r²SCAN+SOC run on tetragonal Sn2Ag2Ba [#139] finished: energy of formation = -0.43 eV/atom
DFT-r2SCAN run on hexagonal SnAgBa [#187] finished: energy of formation = -0.54 eV/atom
DFT-r2SCAN run on monoclinic Zn3Mg3S2TeSe3 [#8] finished: energy of formation = -1.12 eV/atom
DFT-HSE06 run on tetragonal InRu3Nb2 [#123] finished: energy of formation = -0.42 eV/atom
r²SCAN+SOC run on rhombohedral AlGa3BSb5 [#160] (remark: doubtful: it includes the strain energy of another functional's geometry) finished: energy of formation = -0.02 eV/atom
DFT-HSE06 run on tetragonal Nb3ZrN4 [#139] (remark: doubtful: it includes the strain energy of another functional's geometry) finished: energy of formation = -1.23 eV/atom
DFT-PBEsol run on ZnBiS2Cl [C2/m] finished: energy of formation = -0.69 eV/atom
DFT-PBEsol run on rhombohedral InYMgSiO6 [#146] finished: energy of formation = -2.73 eV/atom
DFT-HSE06 run on hexagonal AuY3Mg3Si2 [#189] (remark: doubtful: it includes the strain energy of another functional's geometry) finished: energy of formation = -0.77 eV/atom
DFT-r2SCAN run on monoclinic ordered RuAl1.75In1.25 [#8] finished: energy of formation = -0.36 eV/atom
SevenNet-l3i5+D3(BJ) (machine-learned potential) run on monoclinic SnLi2Cs2O4 [#12] finished: energy of formation = -1.72 eV/atom
DFT-HSE06 run on cubic GaPdLaCa [#216] finished: energy of formation = -0.66 eV/atom